Formula  Symmetry  Case  Theory  Remark  Result
In5GaAs2P4  P1  -  DFT (PBEsol)  -  harmonic average of the effective mass of holes over crystal directions 0.097 m0; mixing energy relative to Ga3AsP2 and In3AsP2 in the Cmc21 structure 5.551 meV/atom
3R-WS2  R3m  two-dimensional (2D) nanosheet, number of layers: 2  PBE+D3(BJ)  -  harmonic average of the effective mass of holes over crystal directions 0.884 m0
InOBr  Pmmn  two-dimensional (2D) nanosheet, number of layers: 2  rev-vdW-DF2  doubtful  harmonic average of the effective mass of holes over crystal directions 1.338 m0
CdZnCl2Br2  Cm  -  SCAN  -  harmonic average of the effective mass of holes over crystal directions 1.113 m0
TlF-I  -  two-dimensional (2D) nanosheet, layer number N = 1  DFT-LDA  -  harmonic average of the effective mass of holes over crystal directions 1.029 m0
ZrSi4GeN8  I-4  -  RPBE  doubtful  harmonic average of the effective mass of holes over crystal directions 2.286 m0
HfSnSiGeO8  Cm  -  DFT (r2SCAN)  doubtful  harmonic average of the effective mass of holes over crystal directions 6.830 m0
YLuSi2O7  C2  -  DFT (r2SCAN)  -  harmonic average of the effective mass of holes over crystal directions 2.548 m0
Cd5SeTe4  Cm  -  DFT (PBE)  -  harmonic average of the effective mass of holes over crystal directions 0.142 m0
Cs3KPb2O6  Pm  -  DFT-LDA  doubtful  harmonic average of the effective mass of holes over crystal directions 2.279 m0
RbNaS3  Cmc2_1  -  optB88-vdW  -  harmonic average of the effective mass of holes over crystal directions 2.330 m0
Ag8S3O  F-43m  -  DFT (PBE)  -  harmonic average of the effective mass of holes over crystal directions 0.636 m0; maximum phonon frequency at Γ (simulation cell) 400.9 cm-1